Simulation summary

- bare TiN(100), trimethoxy(propyl)silane adsorbed, 1.16 nm² cell: r2SCAN+rVV10 (remark: crowded by its periodic images) supercell dipole moment change due to adsorption, positive when the positive end points to the vacuum 0.28 e Å, work function change upon adsorption -0.46 eV, shift in the adsorption energy due to zero-point vibrations 0.07 eV, entropy change upon adsorption within the harmonic approximation, T = 250 °C, p = 1 bar -277 J/(mol K)
- amorphous Si3N4 with 4.3×10¹⁴ cm⁻² NH2 and 4.3×10¹⁴ cm⁻² NH, (1,3-cyclohexadiene)(p-cymene)ruthenium adsorbed, 1.16 nm² of surface per supercell: r2SCAN+rVV10 (remark: one patch of a glass that a learned potential made; the slab has a lower form) supercell dipole moment change due to adsorption, positive when the positive end points to the vacuum -0.12 e Å, shift in the adsorption energy due to zero-point vibrations 0.02 eV, entropy change upon adsorption within the harmonic approximation, T = 250 °C, p = 1 bar -200 J/(mol K)
- methylated amorphous SiO2 with 2.8 Si-CH3/nm² and 1.4 OH/nm² (model of SiOCH), 3-hexyne adsorbed, 1.45 nm² of surface per supercell: r2SCAN+rVV10 (remark: one patch of a glass that a learned potential made; the slab may have a lower form) supercell dipole moment change due to adsorption, positive when the positive end points to the vacuum 0.09 e Å, shift in the adsorption energy due to zero-point vibrations 0.03 eV, entropy change upon adsorption within the harmonic approximation, T = 250 °C, p = 1 bar -161 J/(mol K)
- amorphous HfO2 with 6.7 OH per nm², carrying the product of Mo(CO)6 → Mo(CO)5* + CO, H2 adsorbed, 1.19 nm² cell: r2SCAN+rVV10 (remark: one patch of a glass that a learned potential made) supercell dipole moment change due to adsorption, positive when the positive end points to the vacuum 0.00 e Å, shift in the adsorption energy due to zero-point vibrations 0.07 eV
- clean Mo(110) surface, bis(diethylamino)silane adsorbed, 1.12 nm² of surface per supercell: r2SCAN+rVV10 (remark: crowded by its periodic images) supercell dipole moment change due to adsorption, positive when the positive end points to the vacuum 0.76 e Å, work function change upon adsorption -1.26 eV, shift in the adsorption energy due to zero-point vibrations -0.04 eV, entropy change upon adsorption within the harmonic approximation, T = 250 °C, p = 1 bar -239 J/(mol K)
- clean Ru(0001) surface, dichlorodimethylsilane adsorbed, 1.01 nm² of surface per supercell: r2SCAN+rVV10 supercell dipole moment change due to adsorption, positive when the positive end points to the vacuum 0.91 e Å, work function change upon adsorption -1.66 eV, shift in the adsorption energy due to zero-point vibrations -0.01 eV, entropy change upon adsorption within the harmonic approximation, T = 250 °C, p = 1 bar -157 J/(mol K)